Calculated properties

According to transition-state theory on HSE06-D3(BJ)//r2SCAN+rVV10, the reaction Si-H* + Mn(iPr-amd)2 → Si-Mn(iPr-amd)* + HiPr-amd (ligand exchange on a hydrogen-ended surface; iPr-amd = N,N'-diisopropylacetamidinato) on Si(100)-(2×1), with one H on each dimer atom (1.18 nm² cell) (remark: not checked against measurements; crowded by its periodic images; the products lie above the transition state) has a log10(k/s⁻¹) from the adsorbed state at 100 °C of 5.4, a log10(k/s⁻¹) from the adsorbed state at 200 °C of 6.9, a log10(k/s⁻¹) from the adsorbed state at 300 °C of 7.9 and a log10(k/s⁻¹) from the adsorbed state at 400 °C of 8.6.
At the transition-state theory on HSE06-D3(BJ)//r2SCAN+rVV10 with a ωB97M-V cluster correction level, the reaction O-H* + GeCl4 + NH3 → O-GeCl3* + NH3·HCl (first ligand exchange) on α-cristobalite SiO2(101) with 4.9 single silanols per nm² (1.63 nm² cell) (remark: r2SCAN+rVV10 missed its lab check on barriers; the products lie above the transition state) shows a log10(k/s⁻¹) from the adsorbed state at 100 °C of 8.9, a log10(k/s⁻¹) from the adsorbed state at 200 °C of 9.3, a log10(k/s⁻¹) from the adsorbed state at 300 °C of 9.6 and a log10(k/s⁻¹) from the adsorbed state at 400 °C of 9.7.